DFT results

Cr₃Si₄ (#139); DFT (r2SCAN); unit-cell edge length a 3.024 angstrom; lattice constant c 17.74 angstrom
Sc4BiS2 (P21/m), Sn substituting for Bi, 1 in 4; DFT (r2SCAN); unit-cell edge length a 3.841 angstrom; length of lattice vector b 12.44 angstrom; lattice constant c 6.386 angstrom; average distance from the dopant site to its 8 nearest neighbors 3.022 angstrom; relative variation of the volume per atom -0.295 %
PtNbSeSTe₂, 2D sheet; DFT (r2SCAN); unit-cell edge length a 3.643 angstrom; length of lattice vector b 6.205 angstrom; average nearest-neighbor distance ⟨dNN⟩ 2.562 angstrom; vertical height h between the lowest and highest atoms 3.586 angstrom; average distance between Se and its 3 nearest neighbours 2.539 angstrom; average distance between S and its 3 nearest neighbours 2.501 angstrom
Pd7SnP2Te2 (I4/mmm); DFT (r2SCAN); unit-cell edge length a 3.945 angstrom; lattice constant c 28.60 angstrom
ZnSr₂TeO₆ (#12), F_O (5-fold site), 1 in 24; DFT (r2SCAN); unit-cell edge length a 9.805 angstrom; length of lattice vector b 5.627 angstrom; lattice constant c 5.682 angstrom; average distance from the dopant site to its 2 nearest neighbors 2.187 angstrom; relative variation of the volume per atom 1.960 %
V₂TaC₂ (#166), Mn_V, 1 in 14; DFT (r2SCAN); unit-cell edge length a 3.020 angstrom; lattice constant c 21.04 angstrom; average distance from the dopant site to its 3 nearest neighbors 2.048 angstrom; relative variation of the volume per atom 0.087 %
MgSc3Au2 (Pmc21); DFT (r2SCAN); unit-cell edge length a 4.637 angstrom; length of lattice vector b 8.412 angstrom; lattice constant c 6.408 angstrom
GdAuCu4 (F-43m); DFT (PBEsol); unit-cell edge length a 7.040 angstrom [experiment: a = 7.138 Å (AuBe5 type, 298 K, annealed at 500 C, value read from a graph, X-ray powder diffraction)]
Mo₃WSe₄Te₄ (#25), Ta_Mo (site 3 of 3), 1 in 6; r²SCAN+rVV10; unit-cell edge length a 3.451 angstrom; length of lattice vector b 13.70 angstrom; lattice constant c 5.950 angstrom; average distance from the dopant site to its 6 nearest neighbors 2.686 angstrom; relative variation of the volume per atom 0.703 %
beta-HgS (F-43m), Cl substituting for S, 12.5% Cl; DFT (r2SCAN); unit-cell edge length a 6.004 angstrom; average distance from the dopant site to its 4 nearest neighbors 2.875 angstrom; relative variation of the volume per atom 3.849 %
Sr3RhN3 (P63/m); DFT (r2SCAN); unit-cell edge length a 7.653 angstrom; lattice constant c 5.314 angstrom
2H-tantalum disulfide (#194), Bi_Ta, 12.5% Bi; r²SCAN+D3(BJ); unit-cell edge length a 3.392 angstrom; lattice constant c 12.14 angstrom; average distance from the dopant site to its 6 nearest neighbors 2.683 angstrom; relative variation of the volume per atom 4.867 %
In₃Se₂S₂ (#160); DFT (r2SCAN); unit-cell edge length a 8.028 angstrom; lattice constant c 19.48 angstrom
Ir₂Ti₃Ge₃ (#189); DFT (r2SCAN); unit-cell edge length a 7.073 angstrom; lattice constant c 2.919 angstrom; volumetric mass density 9.793 g/cc; average nearest-neighbor distance ⟨dNN⟩ 2.604 angstrom; shortest interatomic distance 2.552 angstrom
lanthanum oxide (#12), N_O (6-fold site), under -1% of biaxial strain in the (11-20) plane, 1 in 18; DFT (PBEsol); unit-cell edge length a 6.695 angstrom; length of lattice vector b 3.965 angstrom; lattice constant c 5.976 angstrom; average distance from the dopant site to its 6 nearest neighbors 2.719 angstrom; relative variation of the volume per atom 0.511 %
Pt₅Ti₅Ge₃Si₂ (#160); hybrid DFT (HSE06); unit-cell edge length a 4.169 angstrom; lattice constant c 51.10 angstrom
In₄PAs₂Sb (#115), Ge_P, 1 in 4; DFT (r2SCAN); unit-cell edge length a 4.358 angstrom; lattice constant c 12.44 angstrom; average distance from the dopant site to its 4 nearest neighbors 2.608 angstrom; relative variation of the volume per atom 0.657 %
FeSc₃Si₃ (#12); DFT (r2SCAN); unit-cell edge length a 9.857 angstrom; length of lattice vector b 3.961 angstrom; lattice constant c 12.78 angstrom
molybdenite (molybdenum disulfide) (#194), Pt_Mo, 1 in 8; r²SCAN+rVV10; unit-cell edge length a 3.211 angstrom; lattice constant c 12.41 angstrom; average distance from the dopant site to its 6 nearest neighbors 2.435 angstrom; relative variation of the volume per atom 1.830 %
CoZrSi₂ (#71), substitutional vanadium impurity at the zirconium site (14-fold site), 1 in 8; DFT (r2SCAN); unit-cell edge length a 3.864 angstrom; length of lattice vector b 8.117 angstrom; lattice constant c 14.78 angstrom; average distance from the dopant site to its 14 nearest neighbors 3.035 angstrom; relative variation of the volume per atom -0.410 %
RuTa₂ (#69); DFT (r2SCAN); unit-cell edge length a 4.498 angstrom; length of lattice vector b 4.500 angstrom; lattice constant c 9.763 angstrom; volumetric mass density 15.56 g/cc; average nearest-neighbor distance ⟨dNN⟩ 2.755 angstrom; average distance between Ta and its 14 nearest neighbours 2.964 angstrom
Sn₂V₂S₃Se₅ (#8); rVV10; unit-cell edge length a 13.34 angstrom; length of lattice vector b 3.580 angstrom; lattice constant c 12.83 angstrom; volumetric mass density 5.099 g/cc; average nearest-neighbor distance ⟨dNN⟩ 2.537 angstrom; interaxial angle β in the conventional cell 118.0 deg
eulytine (bismuth orthosilicate), Ga_Bi, 1 in 8; DFT (r2SCAN); unit-cell edge length a 10.26 angstrom; average distance from the dopant site to its 3 nearest neighbors 1.818 angstrom; relative variation of the volume per atom -1.445 %
Al₂Ga₃N₅ (#44), Zn_Ga (site 1 of 2), 1 in 15; DFT (r2SCAN); unit-cell edge length a 3.142 angstrom; length of lattice vector b 15.76 angstrom; lattice constant c 4.448 angstrom; average distance from the dopant site to its 4 nearest neighbors 2.006 angstrom; relative variation of the volume per atom 0.266 %